Computed values

hybrid DFT (HSE06) run on TlZnCl3 (space group Cc), Te-on-Cl substitution (site 2 of 3), substituted fraction x = 1/18 finished: computed widest gap near the Fermi level = 2.188 eV, computed gap between filled and empty levels = 1.667 eV, net spin moment of the cell = 1 μB, largest spin moment on one atom = 0.464 μB
MVS run on Li3SbO4 (lithium orthoantimonate) (space group P2/c), S-on-O substitution (6-fold site), doped with 4.17% sulfur finished: computed widest gap near the Fermi level = 3.466 eV, computed gap between filled and empty levels = 3.466 eV